Simulation summary

| formula | space group | system | method | nitrogen-14 hyperfine interaction tensor eigenvalue closest to zero [MHz] | principal component of A(¹⁴N) with the second-largest magnitude [MHz] | largest-magnitude principal component of the nitrogen-14 hyperfine interaction [MHz] | core spin-polarisation contribution to the ¹⁴N Fermi contact term [MHz] |
|---|---|---|---|---|---|---|---|
| h-BN | P63/mmc | Si replacing B adjacent to Si replacing B (Si_B–Si_B), at the measured lattice, charge +1, spin 1/2, about C1 symmetry, nucleus: N with 3 B at 1.45 Å, 3.07 Å from the atom with the most spin | hybrid DFT (HSE06) | 9.75 | 9.79 | 19.1 | -2.70 |